First-principles data

a Ti2InN (0001) [P6_3/mmc]/rubidium telluride (111) [Fm-3m] stack was studied in r2SCAN+rVV10 (remark: this method failed a lab check: work of separation), where its work of separation W_sep equals 1.11 J/m².

the In0.5625Al0.125Ga0.3125As/Al0.5625In0.4375As heterojunction (substrate: InP(001)) was studied in HSE06 + SOC, where its conduction band step from In0.5625Al0.125Ga0.3125As to Al0.5625In0.4375As equals 0.524 eV, its valence band step from Al0.5625In0.4375As to In0.5625Al0.125Ga0.3125As equals 0.233 eV, its computed band gap Eg of In0.5625Al0.125Ga0.3125As equals 0.771 eV and its computed band gap Eg of Al0.5625In0.4375As equals 1.53 eV.